Computed values

Task: estimate the transition-state theory on HSE06-D3(BJ)//r2SCAN+rVV10 result for the reaction [C2H3O2]* + Ru(PhEt)(Et-chd) → [C2H3O2]Ru(PhEt)* + Et-chd (Ru(PhEt)(Et-chd) = (1-ethyl-1,4-cyclohexadiene)(ethylbenzene)ruthenium) at a full inhibitor layer of acetic acid (bound by AcOH + OH* → C2H3O2* + H2O; 0.7 per nm²) on methylated amorphous SiO2 with 2.8 Si-CH3/nm² and 1.4 OH/nm² (model of SiOCH) (1.45 nm² cell, gas at 10 Pa) (remark: not checked against measurements; crowded by its periodic images; no saddle was found; one patch of a glass that a learned potential made; the products lie above the transition state; the slab may have a lower form; with estimated vibrations).
Answer: log10 of the net rate per site in s⁻¹, ignoring competing reactions (150 °C) -27.4, log10 of the net rate per site in s⁻¹, ignoring competing reactions (250 °C) -21.3 and log10 of the net rate per site in s⁻¹, ignoring competing reactions (350 °C) -17.2

Q: What does r2SCAN+rVV10 give for the reaction Ta(NtBu)(NMe2)3 → C10H26N4Ta* + H* (by C-H scission; Ta(NtBu)(NMe2)3 = (tert-butylimido)tris(dimethylamido)tantalum) at a full inhibitor layer of butanethiol (bound by BuSH → C4H9S* + ½ H2; 6.1 per nm²) on bare W(110) (1.48 nm² cell) (remark: not checked against measurements; from a constrained structure, not a true saddle)?
A: The transition-state energy (relative to the separated reactants) is 6.09 eV, the activation barrier (from the adsorbed state) is 6.68 eV and the shift of the transition-state energy by the inhibitor (inhibited less uninhibited surface, each at its best site) is 10.12 eV.

Task: estimate the rev-vdW-DF2//r2SCAN+rVV10 result for the reaction Ru(cymene)(chd) → Ru(cymene)* + chd* (Ru(cymene)(chd) = (1,3-cyclohexadiene)(p-cymene)ruthenium) at a full inhibitor layer of aniline (bound by aniline → C6H6N* + ½ H2; 4.5 per nm²), less one molecule per cell, on clean TiN(100) (1.78 nm² cell) (remark: not checked against measurements; a structure isn't fully relaxed; from a constrained structure, not a true saddle; the inhibitors move aside, over an unknown barrier).
Answer: transition-state energy (relative to the separated reactants) 4.97 eV

Q: What does r2SCAN+rVV10 give for the reaction Ru(dmbd)(CO)3 → Ru(dmbd)(CO)2* + CO (Ru(dmbd)(CO)3 = tricarbonyl(2,3-dimethylbutadiene)ruthenium) on amorphous Si3N4 surface with 4.3 F atoms and 4.3 NH groups per nm² (1.16 nm² cell) (remark: an unconfirmed saddle; one patch of a glass that a learned potential made; the slab has a lower form)?
A: The Bader charge of the reacting N atom at the transition state is -2.35 e, the Bader charge of the reacting Ru atom at the transition state is 0.80 e and the Bader charge of the reacting C atom at the transition state is 1.16 e.

Task: estimate the transition-state theory on optB88-vdW//r2SCAN+rVV10 result for the reaction HfCp(NMe2)3 → Hf(NMe2)3* + C5H5* (HfCp(NMe2)3 = (cyclopentadienyl)tris(dimethylamido)hafnium) on Ru(0001), with a quarter layer of O in hcp hollows (2×2) (1.01 nm² cell, gas at 10 Pa) (remark: r2SCAN+rVV10 missed its lab check on sticking probabilities; crowded by its periodic images; from a constrained structure, not a true saddle; the adsorbed molecule has a nearly broken bond; with estimated vibrations).
Answer: log10 of the rate constant of the reaction from the adsorbed state in s⁻¹ (250 °C) 6.7

Q: What does transition-state theory on r2SCAN+rVV10 give for the reaction [C6H6N]* + Hf(OiPr)4 → OiPr* + [C6H6N]Hf(OiPr)3 (Hf(OiPr)4 = tetraisopropoxohafnium) at a full inhibitor layer of aniline (bound by aniline + OH* → C6H6N* + H2O; 4.2 per nm²), less one molecule per cell, on amorphous HfO2 surface bearing 6.7 OH groups per nm² (1.19 nm² cell, gas at 10 Pa) (remark: not checked against measurements; from a constrained structure, not a true saddle; in the adsorbed product the ligand only bridges to the surface; one patch of a glass that a learned potential made; with estimated vibrations)?
A: The log10 of the reverse rate constant in s⁻¹ (250 °C) is 8.9.

Q: What does transition-state theory on optB88-vdW//r2SCAN+rVV10 give for MoO2Cl2 adsorbed on a full inhibitor layer of aniline (bound by aniline → C6H6N* + ½ H2; 3.7 per nm²), less one molecule per cell, on Cu(110) (clean surface) (1.08 nm² cell) (remark: not checked against measurements; with estimated vibrations)?
A: The Arrhenius activation energy of molecular desorption (400 °C) is 2.15 eV, the log10 of the rate constant of molecular desorption in s⁻¹ (250 °C) is -3.6, the log10 of the rate constant of molecular desorption in s⁻¹ (400 °C) is 1.1 and the log10 of the rate constant of molecular desorption in s⁻¹ (550 °C) is 4.0.

Q: What does HSE06-D3(BJ)//r2SCAN+rVV10 give for the reaction Cl* + PH2(tBu) → PH(tBu)* + HCl (PH2(tBu) = (tert-butyl)phosphine) on Si0.5Ge0.5(100)-(2×1) slab with one Cl adsorbed on each atom of the surface dimers (1.22 nm² cell) (remark: not checked against measurements; one random arrangement of the alloy)?
A: The reaction energy (from the separated reactants to the separated products) is -0.01 eV.

Task: estimate the optB88-vdW//r2SCAN+rVV10 result for the reaction Mo(NtBu)2(NMe2)* + H2 → MoH(NtBu)(NHtBu)(NMe2)* (with further changes of bonds) on amorphous TiO2 slab with a surface OH density of 4.1 nm⁻² after a single ligand exchange between (NtBu)2(NMe2)2Mo and O-H* giving O-Mo(NtBu)2(NMe2)* and Me2NH (1.46 nm² cell) (remark: not checked against measurements; one patch of a glass that a learned potential made; other bonds change too; the precursor's own reaction is doubtful).
Answer: activation barrier (from the adsorbed state) 0.69 eV, transition-state energy (relative to the separated reactants) 0.56 eV and reaction energy (from the separated reactants to the adsorbed products, with the surface annealed) -0.85 eV

Q: What does transition-state theory on rev-vdW-DF2//r2SCAN+rVV10 give for the reaction Ru(CO)3(C4H5)* + H2 → Ru(CO)2(C4H5)(H2)* + CO on wurtzite CoO(0001) with 5.7 bridging OH per nm² (a model of cobalt's native oxide), carrying the product of Ru(tmm)(CO)3 → C7H5O3Ru* + H* (by C-H scission, and then H2O leaves to the gas, taking the surface's OH with it) (1.40 nm² cell, gas at 10 Pa) (remark: not checked against measurements; a lower path may exist; the precursor's own reaction is doubtful; this method nearly closes the oxide's gap)?
A: The Arrhenius activation energy of the reaction from the adsorbed state (250 °C) is 1.28 eV, the log10 of the rate constant of the reaction from the adsorbed state in s⁻¹ (250 °C) is -1.2, the log10 of the reverse rate constant in s⁻¹ (250 °C) is 7.2 and the log10 of the reaction probability per collision (250 °C) is -15.4.

Task: estimate the transition-state theory on r2SCAN+rVV10 result for the reaction O-H* + Ru(EtCp)(dmpd) → O-Ru(EtCp)* + Hdmpd (Ru(EtCp)(dmpd) = (2,4-dimethylpentadienyl)(ethylcyclopentadienyl)ruthenium) on amorphous Ta2O5 with 4.7 OH per nm² (1.27 nm² cell, gas at 10 Pa) (remark: this method missed its lab check on sticking probabilities; a lower path may exist; one patch of a glass that a learned potential made; the product can fall back, so it assumes a further step that takes 1 s; the saddle may be that of another motion; the slab has a lower form).
Answer: log10 of the net rate per site in s⁻¹, ignoring competing reactions (250 °C) -4.1, log10 of the net rate per site in s⁻¹, ignoring competing reactions (350 °C) -2.6 and log10 of the net rate per site in s⁻¹, ignoring competing reactions (450 °C) -1.5

Task: estimate the r2SCAN+rVV10 result for the reaction [C4H9O3P]H* + MoCl5 → [C4H9O3P]MoCl4* + HCl at a full inhibitor layer of butylphosphonic acid (bound by BuPO3H2 → PC4H10O3* + ½ H2; 5.4 per nm²), less one molecule per cell, on Co(0001) (clean surface) (1.47 nm² cell).
Answer: reacting H-Cl distance at the transition state 1.37 Å, reacting Mo-O distance at the transition state 2.12 Å, reacting O-H distance at the transition state 1.57 Å and reacting Mo-Cl distance at the transition state 2.55 Å

Task: estimate the transition-state theory on rev-vdW-DF2//r2SCAN+rVV10 result for bis(acetylacetonato)dioxomolybdenum adsorbed on a full inhibitor layer of acetic acid (bound by AcOH + OH* → C2H3O2* + H2O; 5.4 per nm²) on amorphous Al2O3 surface bearing 7.2 OH groups per nm² (1.11 nm² cell, gas at 10 Pa) (remark: not checked against measurements; crowded by its periodic images; one patch of a glass that a learned potential made; the reference layer relaxed to a lower form; the slab has a lower form; with estimated vibrations).
Answer: log10 of the equilibrium fractional coverage by the intact molecule, ignoring reactions (250 °C) -7.9